DFT results

an As dangling bond (backed by one As, one Ga and one In) near the interface of Al2O3 on As-terminated In0.5Ga0.5As(001), 1.4 Å into the In0.5Ga0.5As from interface 2, the lower As-terminated (001) face of In0.5Ga0.5As against Al2O3, total charge 0, reaction: among the atoms of As-Cl + H2O, a step that breaks As-Cl, Al-O, Al-O and O-H and forms As-O, O-H, O-Al, Al-Cl and Al-O by HISS (remark: one path at one site in one model; a more direct path may be much lower; an end point may not be fully relaxed; more than one step, with one saddle converged; not checked against measurements) → energy of the transition state relative to the neutral passivated site alone and H2O in the gas 1.32 eV